Computed values

| Crystal | Space group | System | Theory | FWHM at 300 K of the luminescence from electron capture by a centre of charge +1 [eV] |
|---|---|---|---|---|
| La3ZnGaSe7 | P63, no. 173 | point defect Al_{Zn} | r²SCAN+rVV10 with HSE06 band edges | 0.41 |